First-principles data

With DFT-LDA, we obtain for L12 Pt3Ga in Pm-3m (applied [110]–[001] shear of +6.75%) a density of states within about 0.2 eV of the Fermi level of 0.641 states/eV per atom, a mean Fermi velocity of 3.539 10⁵ m/s, an energy relative to the unstrained cell of 24.11 meV/atom and a shear stress of 7.825 GPa.
Calculations on MgSc2Fe in P4/mmm (+2% equibiaxial strain in (001)) with r2SCAN meta-GGA yield a density of states within about 0.2 eV of the Fermi level of 0.363 states/eV per atom and a mean in-plane stress, positive in tension of 2.798 GPa.
Calculations on NbAgSi2 in P4/nmm with HSE06 hybrid DFT yield a density of states within about 0.2 eV of the Fermi level of 0.144 states/eV per atom, a shear modulus (Hill average) of 83.12 GPa, a Young's modulus (Hill average) of 212.1 GPa, an elastic constant C11 of 261.8 GPa, an elastic constant C12 of 170.4 GPa and an elastic constant C13 of 86.27 GPa.
Calculations on Hf3InO in Cmcm with DFT-LDA yield a density of states within about 0.2 eV of the Fermi level of 0.465 states/eV per atom.
With N12, we obtain for VRhAu in I4mm a density of states within about 0.2 eV of the Fermi level of 0.957 states/eV per atom and a mean Fermi velocity of 2.172 10⁵ m/s.
Calculations on CaCu2Ga in R-3m with GGA-PBEsol yield a density of states within about 0.2 eV of the Fermi level of 0.429 states/eV per atom, a mean Fermi velocity of 7.201 10⁵ m/s, a shear modulus (Hill average) of 33.57 GPa, a Young's modulus (Hill average) of 85.44 GPa, an elastic constant C11 of 168.4 GPa and an elastic constant C12 of 58.32 GPa.
With BEEF-vdW, we obtain for Ru2Al3 in I4/mmm (pressure: 5 GPa) a density of states within about 0.2 eV of the Fermi level of 0.254 states/eV per atom.
Calculations on Rh2CuGe in Fm-3m with r2SCAN meta-GGA yield a density of states within about 0.2 eV of the Fermi level of 0.371 states/eV per atom, a mean Fermi velocity of 5.449 10⁵ m/s, a shear modulus (Hill average) of 78.29 GPa, a Young's modulus (Hill average) of 210.5 GPa, an elastic constant C11 of 304.9 GPa and an elastic constant C12 of 185.6 GPa.
Calculations on TiSe3 (titanium triselenide) in Cmcm (pressure: 1 GPa) with r2SCAN meta-GGA yield a density of states within about 0.2 eV of the Fermi level of 0.093 states/eV per atom.
With GGA-PBEsol, we obtain for CaPt6B2 in P6/mmm a density of states within about 0.2 eV of the Fermi level of 0.300 states/eV per atom.
Calculations on HfZrCuAuSn4 in Pmm2 with DFT-LDA yield a density of states within about 0.2 eV of the Fermi level of 0.483 states/eV per atom.
With r2SCAN meta-GGA, we obtain for SrGa2 (strontium digallide) in P6/mmm ([1-100] axis strained by +4.5%, remaining dimensions unchanged) a density of states within about 0.2 eV of the Fermi level of 0.411 states/eV per atom, a mean Fermi velocity of 5.679 10⁵ m/s and a uniaxial stress, positive in tension of 4.865 GPa.
Calculations on Co2Cu3In5 in P3m1 (pressure: 12 GPa) with GGA-PBEsol (remark: doubtful: the run may have ended in a false, metastable or unconverged electronic or spin state) yield a density of states within about 0.2 eV of the Fermi level of 0.578 states/eV per atom, a spin polarisation near the Fermi level of -13.18 % and a largest spin moment on one atom of 0.877 μB.
Calculations on GeSiC in Ima2 (pressure: 6 GPa) with GGA-PBEsol yield a density of states within about 0.2 eV of the Fermi level of 0.365 states/eV per atom.
With GGA-PBEsol, we obtain for FeAlSn in I4mm (+2.25% equibiaxial strain in (001)) a density of states within about 0.2 eV of the Fermi level of 0.202 states/eV per atom, a mean Fermi velocity of 5.699 10⁵ m/s, a spin polarisation near the Fermi level of 89.24 %, a largest spin moment on one atom of 1.196 μB, a magnetocrystalline anisotropy (positive for an easy axis) of 0.038 meV/atom and a magnetocrystalline anisotropy per volume (positive for an easy axis) of 0.391 MJ/m³.
With GGA-PBEsol, we obtain for In4NPBi2 in P3m1 a density of states within about 0.2 eV of the Fermi level of 0.406 states/eV per atom.